First-principles data

rhombohedral Sr4PbO6 (R-3c) by r²SCAN => energy above hull (E_hull) 36 meV atom⁻¹, atomisation energy per atom 4.95 eV/atom, density ρ 6.15 g/cm³, ΔEf with SOC -2.472 eV/atom
filled skutterudite LaFe4As12 by r²SCAN => band center ε_4s − EF of occupied As states -10.76 eV, As 4p orbital occupancy per atom 3.3, band center ε_4p − EF of occupied As states -3.32 eV
tetragonal SrPtAl (P4/nmm) by r²SCAN => magnitude of CQ(Al) 1.53 MHz, highest nuclear quadrupole resonance frequency of aluminum 0.458 MHz
monoclinic SrNiSi (P21/c) by r²SCAN => ωp 2.40 eV, √⟨v_F²⟩ 3.61 ×10⁵ m/s, ρλ 32.6 ×10⁻¹⁶ Ω m², lowest free-carrier plasma energy 1.75 eV, maximum plasma energy ħω_p 2.97 eV, product of resistivity and electron mean free path along the most favourable axis 22.7 ×10⁻¹⁶ Ω m²
SrPd4Ge12 (Im-3) by r²SCAN => real permittivity ε′ at 633 nm -1.4, dielectric loss factor ε″ at 633 nm wavelength 23
trigonal AlSiO3 (P-31m) by r²SCAN => elastic constant C11 387 GPa, elastic constant C12 99.8 GPa, elastic constant C13 76.2 GPa, elastic constant C33 260 GPa, elastic constant C44 63.6 GPa, elastic constant C15 -22.7 GPa
K4HgSb2 (R-3m) by r2SCAN + SOC => r2SCAN band gap with spin-orbit coupling 1.16 eV
trigonal WMo2Te2Se4 (P3m1) by r2SCAN+rVV10 shifted to the HSE06 gap => long-wavelength refractive index 3.66, electronic dielectric constant 13.4, optical constant n at 589 nm 4.29, long-wavelength Δn 0.807, refractive-index anisotropy at 589 nm 1.076, energy at which direct absorption first reaches 1 per micrometre 1.55 eV